{"formula": "a-InZnO (In:Zn = 1:2)", "case": "Zn atom (bonded to 3 O; to 4 O without the defect; 2.09 Å from the defect) at an O vacancy (charge +2; the missing O was bonded to 4 Zn; nearest metals Zn at 2.0 Å, Zn at 2.1 Å, Zn at 2.3 Å, Zn at 2.5 Å and Zn at 3.5 Å)", "xc": "r2SCAN", "remark": "such values missed their lab check; a learned potential made the glass; includes a lasting rearrangement of the glass", "nuclear quadrupole coupling constant C_Q of ⁶⁷Zn [MHz]": 52.8, "quadrupole asymmetry parameter η": 0.61}